DFT results

MACE-MPA-0 (machine-learned potential) run on SnZn₂SiO₆ [R3̄] finished: G_Hill = 33.85 GPa, VRH-averaged elastic modulus E = 94.78 GPa, single-crystal elastic constant C11 = 285.6 GPa, single-crystal elastic constant C12 = 148.7 GPa, single-crystal elastic constant C13 = 86.24 GPa, single-crystal elastic constant C33 = 234.2 GPa
GFN1-xTB (tight binding) run on AlGa₄InN₆ [P3] finished: G_Hill = 45.88 GPa, VRH-averaged elastic modulus E = 118.6 GPa, highest Gamma-point phonon wavenumber of the calculated cell = 521.4 cm-1, excess enthalpy over a mechanical mixture of P31m Ga₅AlN₆ and P31m In₅AlN₆ = -43.70 meV per atom, isotropic Poisson ratio (VRH) = 0.293, Vickers hardness (empirical model) = 6.927 GPa
GFN1-xTB (tight binding) run on Al₅GaInPAs₆ [Cm] finished: G_Hill = 26.48 GPa, VRH-averaged elastic modulus E = 69.86 GPa, highest Gamma-point phonon wavenumber of the calculated cell = 423.0 cm-1, isotropic Poisson ratio (VRH) = 0.319, Vickers hardness (empirical model) = 3.998 GPa, isotropic aggregate VP = 4.854 km s⁻¹
r2SCAN meta-GGA run on normal spinel magnesium orthostannate finished: G_Hill = 73.86 GPa, VRH-averaged elastic modulus E = 192.1 GPa, single-crystal elastic constant C11 = 216.7 GPa, single-crystal elastic constant C12 = 132.8 GPa, single-crystal elastic constant C44 = 107.8 GPa, isotropic Poisson ratio (VRH) = 0.301
SevenNet-0 (machine-learned potential) run on ZrZn₄P₂As₂ [P4/mmm] finished: G_Hill = 20.52 GPa, VRH-averaged elastic modulus E = 56.40 GPa, single-crystal elastic constant C11 = 116.8 GPa, single-crystal elastic constant C12 = 47.83 GPa, single-crystal elastic constant C13 = 53.65 GPa, single-crystal elastic constant C33 = 132.9 GPa
rigid-ion Morse (force field) run on cubic BaTiO3 [Pm-3m] finished: G_Hill = 87.75 GPa, VRH-averaged elastic modulus E = 223.2 GPa, isotropic Poisson ratio (VRH) = 0.272, isotropic aggregate VP = 6.807 km s⁻¹, polycrystalline transverse sound velocity = 3.812 km s⁻¹, ΘD (elastic) = 539.7 K; vs measured: Young's modulus = 120 GPa (cubic, ceramic, above Tc); BaTiO3 (P4mm): shear modulus = 38 GPa (ceramic, 298 K, about 99% dense, ultrasonic), longitudinal speed of sound = 5.5 km/s, transverse speed of sound = 3160 m/s (298 K, poled ceramic, constant D); BaTiO3 (tetragonal, P4mm): Poisson's ratio = 0.332 (polycrystal, 293 K)
rev-vdW-DF2 run on ordered GeS₀.₅Se₀.₅ [Pmn2₁] finished: G_Hill = 20.26 GPa, VRH-averaged elastic modulus E = 49.32 GPa, isotropic Poisson ratio (VRH) = 0.217
PET-OMat-S (machine-learned potential) run on ScInGa2Al2N6 [Cm] finished: G_Hill = 77.66 GPa, VRH-averaged elastic modulus E = 199.8 GPa, highest Gamma-point phonon wavenumber of the calculated cell = 711.6 cm-1, excess enthalpy over a mechanical mixture of Cm ScGa₃Al₂N₆ and Cm ScIn₃Al₂N₆ = 18.51 meV per atom, isotropic Poisson ratio (VRH) = 0.286, isotropic aggregate VP = 7.325 km s⁻¹
PET-MAD-S 1.6 (machine-learned potential) run on PbSiGe₂ [R3m] finished: G_Hill = 28.08 GPa, VRH-averaged elastic modulus E = 72.07 GPa, single-crystal elastic constant C11 = 92.91 GPa, single-crystal elastic constant C12 = 35.79 GPa, single-crystal elastic constant C13 = 33.20 GPa, single-crystal elastic constant C33 = 109.9 GPa
PET-OMat-S (machine-learned potential) run on Ti2NbVN4 [Pmmm] finished: G_Hill = 127.3 GPa, VRH-averaged elastic modulus E = 330.8 GPa, isotropic Poisson ratio (VRH) = 0.299
PET-MAD-S 1.6+D3(BJ) (machine-learned potential) run on GaAlIn₄As₆ [Cm] finished: G_Hill = 29.76 GPa, VRH-averaged elastic modulus E = 76.71 GPa, highest Gamma-point phonon wavenumber of the calculated cell = 345.7 cm-1, excess enthalpy over a mechanical mixture of Cm In₂GaAs₃ and Cm In₂AlAs₃ = 0.386 meV per atom, isotropic Poisson ratio (VRH) = 0.289, Vickers hardness (empirical model) = 4.494 GPa
SevenNet-l3i5 (machine-learned potential) run on Sc₂InAlO₆ [R3] finished: G_Hill = 80.16 GPa, VRH-averaged elastic modulus E = 208.1 GPa, highest Gamma-point phonon wavenumber of the calculated cell = 643.4 cm-1, excess enthalpy over a mechanical mixture of R32 InScO₃ and R32 AlScO₃ = -3.496 meV per atom, isotropic Poisson ratio (VRH) = 0.298, isotropic aggregate VP = 7.618 km s⁻¹